Computed values

crystal & space group & case & functional & remark & result & experiment \\
\hline
C16H12N2O8PtS4 & P-1 & at 8 GPa & r2SCAN+rVV10 & - & calculated minimum direct band gap 1.284 eV & - \\
MnTe & R-3m & - & DFT-PBEsol & - & density ρ 6.682 g cm⁻³; average nearest-neighbor distance 2.831 Å; a-axis lattice constant 3.986 Å; c 9.890 Å; average Te-site bond length (6 nearest neighbors) 2.831 Å & MnTe (α, NiAs type, P63/mmc): density 6.062 g/cm³ (298 K, X-ray unit cell volume) \\
Hf2FeIr3 & Cmmm & - & DFT-PBEsol & - & longest Ir–X distance (X = first-shell neighbor) 2.948 Å & - \\
Mg5CoS6 & C2/m & - & PET-OMat-S (machine-learned potential) & - & frequency of the lowest Γ-point optical mode (negative values denote imaginary frequencies) 120.1 cm^-1 & - \\
C4H6Se & C2/c & - & rVV10 & - & calculated minimum direct band gap 1.447 eV & - \\
BaSr2MgTe4 & P2/m & - & DFT-r2SCAN & - & calculated minimum direct band gap 1.929 eV & - \\
Sr2SO & Pmma & - & DFT-PBEsol & - & V/N 21 Å³/atom & - \\
Y3Fe2Au & P4/mmm & - & DFT (LDA) & doubtful: the cell's symmetry or starting geometry may have kept it from a lower structure & magnetic moment per atom 0.6 μB per atom & - \\